First-principles data

triclinic beryllium zinc mercury telluride (BeZn$_{2}$Hg$_{2}$Te$_{5}$) (P1, No. 1) by LDA (remark: doubtful: it includes the strain energy of another functional's geometry) -> enthalpy of mixing ΔH$_{mix}$ from the I-4 end members BeZn$_{4}$Te$_{5}$ and BeHg$_{4}$Te$_{5}$ 4.065 meV per atom
Hg₃ZnBeTe₅ (No. 1) by HSEsol (remark: doubtful: it includes the strain energy of another functional's geometry) -> enthalpy of mixing ΔH$_{mix}$ from the I-4 end members BeZn$_{4}$Te$_{5}$ and BeHg$_{4}$Te$_{5}$ 1.682 meV per atom